{"compound": "ScSbSe2Te", "space_group": "R3m", "system": "iodine incorporated on the selenium sublattice (ISe) (6-fold site), 1 in 14", "method": "MACE-MPA-0+D3(BJ) (machine-learned potential)", "substitution energy E_sub [eV]": 0.53}
{"compound": "Pt3SSe5", "space_group": "Cm", "system": "arsenic incorporated on the selenium sublattice (AsSe) (site 5 of 5), 1 in 15", "method": "DFT-LDA", "remark": "doubtful: it includes the strain energy of another functional's geometry", "substitution energy E_sub [eV]": -0.09}
{"compound": "Ru3RhAl4", "space_group": "Im-3m", "system": "copper incorporated on the rhodium sublattice (CuRh), 1 in 4", "method": "DFT-LDA", "substitution energy E_sub [eV]": 1.30}
{"compound": "WSiC2", "space_group": "P3m1", "system": "gallium incorporated on the silicon sublattice (GaSi) (site 2 of 3), 1 in 12", "method": "PET-MAD-S 1.6 (machine-learned potential)", "substitution energy E_sub [eV]": 1.23}
{"compound": "ordered Si0.5Ge0.25Sn0.25", "space_group": "P3m1", "system": "aluminum incorporated on the silicon sublattice (AlSi) (next to 1 Si and 3 Sn), 1 in 18", "method": "r²SCAN", "remark": "doubtful: it includes the strain energy of another functional's geometry", "substitution energy E_sub [eV]": 0.36}
{"compound": "1T-stannic selenide", "system": "bromine incorporated on the selenium sublattice (BrSe), 1 in 18", "method": "PBE+D3(BJ)", "remark": "doubtful", "substitution energy E_sub [eV]": -0.75}
{"compound": "CoNi3Si8", "space_group": "Pm-3m", "system": "gold incorporated on the nickel sublattice (AuNi), 1 in 6", "method": "GGA-PBEsol", "substitution energy E_sub [eV]": 2.59}
{"compound": "Sr2Sc2CAs2", "space_group": "P-6m2", "system": "phosphorus incorporated on the carbon sublattice (PC), 1 in 4", "method": "SevenNet-l3i5 (machine-learned potential)", "substitution energy E_sub [eV]": -2.78}
{"compound": "BiSbTe3", "space_group": "R3m", "system": "titanium incorporated on the bismuth sublattice (TiBi), 1 in 7", "method": "DFT-LDA", "remark": "doubtful: it includes the strain energy of another functional's geometry", "substitution energy E_sub [eV]": -0.46}
{"compound": "MgTe", "space_group": "Cmc21", "system": "Bi substituting for Te, under +1.5% of biaxial strain in the (10-10) plane, 1 in 16", "method": "vdW-DF-cx", "remark": "doubtful: it includes the strain energy of another functional's geometry", "substitution energy E_sub [eV]": 2.63}
{"compound": "GaAs", "space_group": "I-4m2", "system": "Sn substituting for As, under -3% of biaxial strain in the (001) plane, 1 in 16", "method": "optB86b-vdW", "remark": "doubtful: it includes the strain energy of another functional's geometry", "substitution energy E_sub [eV]": 1.56}
{"compound": "ordered Hf0.5Zr0.5SSe", "space_group": "Pm", "system": "bromine incorporated on the selenium sublattice (BrSe) (next to 2 Hf and 1 Zr), 1 in 8", "method": "optB86b-vdW", "remark": "doubtful: it includes the strain energy of another functional's geometry", "substitution energy E_sub [eV]": -0.49}
{"compound": "ordered Ga0.5Al0.5N", "space_group": "P3m1", "system": "silicon incorporated on the aluminum sublattice (SiAl) (site 2 of 3), 1 in 12", "method": "MACE-MPA-0 (machine-learned potential)", "substitution energy E_sub [eV]": 0.98}
{"compound": "Ga3AlN4", "space_group": "P3m1", "system": "As substituting for N (site 3 of 4), 1 in 16", "method": "GGA-PBE", "substitution energy E_sub [eV]": 3.48}
{"compound": "Li2PbGeSe4", "space_group": "I-4", "system": "antimony incorporated on the lead sublattice (SbPb), 1 in 4", "method": "GGA-PBEsol", "substitution energy E_sub [eV]": 1.39}
{"compound": "Ga2AlN3", "space_group": "Immm", "system": "Zr substituting for Ga, 1 in 10", "method": "GGA-PBE", "remark": "doubtful: it includes the strain energy of another functional's geometry", "substitution energy E_sub [eV]": -2.18}